When AgEuFSe (P4/nmm, No. 129) (+3% strain along [110], no Poisson relaxation) is calculated with PBEsol (remark: without LO-TO splitting), the highest zone-center phonon is 269 cm-1. When CdPRb (P6<sub>3</sub>/mmc, No. 194) (using the KCdP cell parameters) is calculated with PET-OMat-S (machine-learned potential) (remark: without LO-TO splitting), the highest zone-center phonon is 263 cm-1. We ran PBEsol on Hg<sub>4</sub>SSe<sub>3</sub> (Amm2, No. 38) (-4.5% axial strain in the [010] direction) (remark: without LO-TO splitting) and found that its highest zone-center phonon is 239 cm-1. When Br<sub>5</sub>ClNa<sub>2</sub>Ru (I4mm, No. 107) is calculated with PET-OMat-S (machine-learned potential) (remark: without LO-TO splitting), the highest zone-center phonon is 316 cm-1. We ran HSE06 on AlN<sub>3</sub>PSb<sub>3</sub> (P3m1, No. 156) (remark: without LO-TO splitting) and found that its highest zone-center phonon is 630 cm-1. When B<sub>4</sub>Ni (R-3m, No. 166) (under biaxial strain of +2% in the (0001) plane) is calculated with MACE-MPA-0 (machine-learned potential) (remark: without LO-TO splitting), the highest zone-center phonon is 737 cm-1. We ran r2SCAN on AgAsCl<sub>6</sub>Rb (C2, No. 5) (remark: without LO-TO splitting) and found that its highest zone-center phonon is 300 cm-1. We ran PBEsol on Ga<sub>2</sub>Ge<sub>2</sub>La (P-3m1, No. 164) (remark: without LO-TO splitting) and found that its highest zone-center phonon is 214 cm-1. When Mo<sub>2</sub>Ti<sub>3</sub> (R-3m, No. 166) (under biaxial strain of +1% in the (0001) plane) is calculated with MACE-MPA-0 (machine-learned potential) (remark: without LO-TO splitting), the highest zone-center phonon is 220 cm-1. When BiCa<sub>2</sub>O<sub>6</sub>Sb (C2/m, No. 12) is calculated with PBEsol (remark: without LO-TO splitting), the highest zone-center phonon is 657 cm-1. When In2Ga2PSb3 (P3m1) is calculated with PET-MAD-S 1.6 (machine-learned potential) (remark: without LO-TO splitting), the highest zone-center phonon is 313 cm-1. We ran r2SCAN on AlAs<sub>4</sub>Ga<sub>5</sub>Sb<sub>2</sub> (Pmm2, No. 25) (using the Ga<sub>5</sub>AlP<sub>4</sub>Sb<sub>2</sub> cell parameters) (remark: without LO-TO splitting) and found that its highest zone-center phonon is 384 cm-1. We ran PBEsol on MgCdPt2O6 (R3) (remark: without LO-TO splitting) and found that its highest zone-center phonon is 607 cm-1. We ran PET-MAD-S 1.6 (machine-learned potential) on PdPtZr<sub>2</sub> (Cmmm, No. 65) (remark: without LO-TO splitting) and found that its highest zone-center phonon is 215 cm-1. When In<sub>2</sub>O<sub>6</sub>Zn<sub>3</sub> (R3m, No. 160) (under biaxial strain of +1.5% in the (0001) plane) is calculated with r2SCAN (remark: without LO-TO splitting), the highest zone-center phonon is 667 cm-1. We ran MACE-MPA-0 (machine-learned potential) on AsBa<sub>2</sub> (I4/mmm, No. 139) (remark: without LO-TO splitting) and found that its highest zone-center phonon is 117 cm-1.